Computed values

r²SCAN predicts that RhSi3P3 (P21) has a refractive index with the optical electric field at polar angle 82° from the z-axis and azimuthal angle 0° from the x-axis of 3.825, an index of refraction for b-polarized light of 3.850 and a refractive index with the optical electric field at polar angle 8° from the z-axis and azimuthal angle 180° from the x-axis of 3.921.
r²SCAN predicts that CaAgAlF6 (P-31c) has a band center of the strongest IR absorption of 573 cm-1, a band strength A of the most intense IR absorption of 886 km/mol, an infrared intensity sum of 2533 km/mol and a maximum polar-mode LO frequency ωLO of 663 cm-1.